r²SCAN predicts that diffusion of ruthenium along the Σ3 (111)[1-10] symmetrical tilt grain boundary in face-centered cubic iridium (remark: this method missed its lab check) has an activation energy including any defect formation (along [1-10]) of 3.73 eV and an activation energy including any defect formation (along [11-2]) of 3.73 eV.
GGA-PBEsol predicts that B diffusion along the coincidence interface of Rh(111) with TiN(001) (matched at 16:11 surface cells, rotated by 4.3°, TiN strained by 2.4% and -0.8%) (remark: the same calculation in r2SCAN missed its lab check; an idealized interface) has an activation energy including any defect formation (along [-101]) of 2.11 eV, an activation energy including any defect formation (along [1-21]) of 2.11 eV, an activation energy in the easiest direction minus the bulk's of -0.20 eV and an activation energy in the easiest direction minus the bulk's, plus the segregation energy of -1.43 eV.
RPBE gives GB diffusion of F in the Σ5 (310)[001] symmetric tilt GB of fcc Cu (remark: the same calculation in r2SCAN missed its lab check) an activation energy including any defect formation (along [001]) of 0.50 eV, an activation energy including any defect formation (along [1-30]) of 0.93 eV, an activation energy in the easiest direction minus the bulk's of -0.54 eV and an activation energy in the easiest direction minus the bulk's, plus the segregation energy of -1.48 eV.
RPBE gives GB diffusion of Ni in the Σ5 (310)[001] symmetric tilt GB of fcc Rh (remark: the same calculation in r2SCAN missed its lab check) an activation energy including any defect formation (along [001]) of 1.31 eV.